First-principles data

Au2BaSe4Sn [I222] | r²SCAN+rVV10 shifted to the HSE06 gap | theoretical E_onset − Eg 0.85 eV | direct absorption onset at α = 10 μm⁻¹ 2.47 eV | absorption coefficient at 589 nm from direct transitions 1.1 per μm | ideal solar cell efficiency for a 0.5 μm thick absorber with direct absorption only 14.3 %
Rb4IO5 [I4] | r²SCAN shifted to the HSE06 gap | theoretical E_onset − Eg 0.13 eV | direct absorption onset at α = 10 μm⁻¹ 3.33 eV | absorption coefficient at 589 nm from direct transitions 0.00 per μm | ideal solar cell efficiency for a 0.5 μm thick absorber with direct absorption only 7.2 %
C6H6N4O4 [Cc] | r²SCAN+rVV10 shifted to the HSE06 gap | theoretical E_onset − Eg 0.09 eV | direct absorption onset at α = 10 μm⁻¹ 2.34 eV | absorption coefficient at 589 nm from direct transitions 0.00 per μm | ideal solar cell efficiency for a 0.5 μm thick absorber with direct absorption only 14.3 %
HfK3Np3S8 [R-3m] | r²SCAN+rVV10 shifted to the HSE06 gap | theoretical E_onset − Eg 0.09 eV | direct absorption onset at α = 10 μm⁻¹ 1.79 eV | absorption coefficient at 589 nm from direct transitions 23 per μm | ideal solar cell efficiency for a 0.5 μm thick absorber with direct absorption only 28.3 %
Br2EuH2O2Sr [Cm] | r²SCAN shifted to the HSE06 gap | theoretical E_onset − Eg 0.65 eV | direct absorption onset at α = 10 μm⁻¹ 3.63 eV | absorption coefficient at 589 nm from direct transitions 0.00 per μm | ideal solar cell efficiency for a 0.5 μm thick absorber with direct absorption only 3.8 %
K6Po2Se [Immm] | r²SCAN+rVV10 shifted to the HSE06 gap | theoretical E_onset − Eg 0.17 eV | direct absorption onset at α = 10 μm⁻¹ 3.28 eV | absorption coefficient at 589 nm from direct transitions 0.00 per μm | ideal solar cell efficiency for a 0.5 μm thick absorber with direct absorption only 11.7 %
Ba5N5Ta [Pbcm] | r²SCAN shifted to the HSE06 gap | theoretical E_onset − Eg 0.52 eV | direct absorption onset at α = 10 μm⁻¹ 2.87 eV | absorption coefficient at 589 nm from direct transitions 0.011 per μm | ideal solar cell efficiency for a 0.5 μm thick absorber with direct absorption only 11.0 %
Nb2S11Tl4 [P-1] | r²SCAN+rVV10 shifted to the HSE06 gap | theoretical E_onset − Eg 0.08 eV | direct absorption onset at α = 10 μm⁻¹ 2.27 eV | absorption coefficient at 589 nm from direct transitions 3.7 per μm | ideal solar cell efficiency for a 0.5 μm thick absorber with direct absorption only 23.3 %